Simulation summary

With RPBE, we obtain for the coincidence interface of Mo(110) with N-terminated TiN(111) (matched at 14:13 surface cells, rotated by 0.8°, TiN strained by 0.2% and -2.7%) (remark: not checked against measurements; an idealized interface) a work of cleaving inside the Mo, leaving its interfacial layer attached of 5.08 J/m².

With PBEsol, we obtain for the coincidence interface of Mo(110) with N-terminated wurtzite AlN(000-1) (matched at 6:5 surface cells, rotated by 19.5°, AlN strained by 1.4% and -0.6%) (remark: not checked against measurements; an idealized interface) a work of cleaving inside the Mo, leaving its interfacial layer attached of 5.84 J/m².

With RPBE, we obtain for the coincidence interface of Mo(110) with O-terminated α-quartz SiO2(0001) (matched at 17:6 surface cells, rotated by 4.7°, SiO2 strained by -0.9% and -4.3%) (remark: not checked against measurements; an idealized interface; the partner is strained, as a thick film wouldn't be; the partner has distorted; the bare oxygen-rich face may have a lower form; its electronic or magnetic state is unsure) a work of cleaving inside the Mo, leaving its interfacial layer attached of 5.25 J/m².